PBEsol on HSE06 geometries run on α-aluminium oxide, Y_Al–La_Al, charge +2, spin 1, about C1 symmetry, nucleus: O with 2 Al at 1.88 to 1.95 Å, 1 O at 2.14 Å, 1 La at 2.22 Å and 1 Y at 2.26 Å, 6.04 Å from the atom with the most spin finished: isotropic hyperfine interaction with the oxygen-17 nucleus = -24.7 MHz, anisotropic ¹⁷O hyperfine coupling constant b (A∥ = a + 2b) = -27.8 MHz, electric quadrupole interaction constant eQV_zz/h of O-17 = -4.71 MHz, atomic spin population (Voronoi partitioning) = 0.348 electrons
DFT-HSE06 run on monoclinic ZrO2 (space group P21/c), Cl on O's site next to a vacancy of O, charge +2, spin 1/2, on the O site with 3 Zr at a mean 2.09 Å and the O site with 3 Zr at a mean 2.09 Å, about C1 symmetry, nucleus: O with 4 Zr at 2.08 to 2.33 Å, 5.63 Å from the atom with the most spin finished: isotropic hyperfine interaction with the oxygen-17 nucleus = -7.67 MHz, anisotropic ¹⁷O hyperfine coupling constant b (A∥ = a + 2b) = -1.06 MHz, electric quadrupole interaction constant eQV_zz/h of O-17 = 0.95 MHz, EFG asymmetry parameter η = 0.44, atomic spin population (Voronoi partitioning) = 0.008 electrons, net s-electron spin within the atom's projector augmented-wave sphere = 0.001 electrons
r2SCAN on HSE06 geometries run on monoclinic hafnium dioxide (space group P2_1/c), W_Hf–Sn_Hf, charge 0, spin 1, about C1 symmetry, nucleus: O with 1 W at 2.02 Å and 2 Hf at 2.06 to 2.15 Å, 2.02 Å from the atom with the most spin (remark: in a test radical the isotropic part was over 25% off the all-electron value) finished: isotropic hyperfine interaction with the oxygen-17 nucleus = -4.32 MHz, anisotropic ¹⁷O hyperfine coupling constant b (A∥ = a + 2b) = -2.06 MHz